Calculated properties

The band of the O-H stretch of OH bonded to Mo (one mode per cell) at the reacting site after the step O-MoCl3(OH)* + H2O → O-MoCl2(OH)2* + HCl (earlier: MoCl5 binds at O-H and loses Cl as HCl, then H2O replaces the grafted group's Cl with OH, releasing HCl) on OH-terminated α-cristobalite SiO$_{2}$(101) with 4.9 single Si-OH groups per nm² (1.6 nm² cell) was studied in PBEsol (remark: not checked against measurements; the product may have lower forms), where its IR intensity per cell with the field normal to the surface equals 4.8 km/mol.